Computed values

DD-r²SCANH with spin-orbit coupling predicts that ScAgS<sub>2</sub> (space group P3m1) has a calculated band gap E<sub>g</sub> of 2.66 eV.
r²SCAN+rVV10 gives ScKTe<sub>2</sub> (space group P3m1) a calculated band gap E<sub>g</sub> of 1.28 eV.
DFT-HSE06 gives CdCaS<sub>2</sub> (space group P4/mmm) a calculated band gap E<sub>g</sub> of 1.11 eV.
DFT-HSE06 predicts that SnF<sub>3</sub> (space group R-3) has a calculated band gap E<sub>g</sub> of 4.44 eV.
r²SCAN+rVV10 predicts that Hg<sub>3</sub>SO<sub>4</sub> (space group P2/c) has a calculated band gap E<sub>g</sub> of 1.57 eV.
r²SCAN+rVV10 gives Ru<sub>3</sub>Sc<sub>4</sub>Cl<sub>2</sub> (space group I4/mmm) a calculated band gap E<sub>g</sub> of 0.00 eV.
DFT-HSE06 predicts that AuFeSe<sub>2</sub> (space group I-42d) has a calculated band gap E<sub>g</sub> of 1.14 eV.
DFT-PBEsol predicts that MnLaH<sub>9</sub> (space group P-6m2) has a calculated band gap E<sub>g</sub> of 0.00 eV.
DFT-HSE06 predicts that SnHgNa<sub>2</sub>Te<sub>4</sub> (space group I-42m) has a calculated band gap E<sub>g</sub> of 0.70 eV.
DFT-r2SCAN predicts that W2B (space group Cmcm) has a calculated band gap E<sub>g</sub> of 0.00 eV. As measured, W2B (I4/mcm) has a band gap of 0 eV (a metal, no gap).
DFT-HSE06 gives TaScN<sub>2</sub> (space group P6<sub>3</sub>/mmc) a calculated band gap E<sub>g</sub> of 0.16 eV.
HSE06 with spin-orbit coupling predicts that Bi2ThB2O8 (space group R-3m) has a calculated band gap E<sub>g</sub> of 3.83 eV.